Calculated properties

DFT-PBE gives Cr3TlB4 (Pmmm) an atomic volume of 10 Å³ per atom.
DFT-PBE gives Nb₃V₃GaGe (R3) an atomic volume of 16 Å³ per atom.
DFT-PBEsol predicts that SnSi₂Ge₃ (P3m1) has an atomic volume of 24 Å³ per atom.
DFT-PBE gives Hf6Ni16Ge7 (Fm-3m) an atomic volume of 13 Å³ per atom.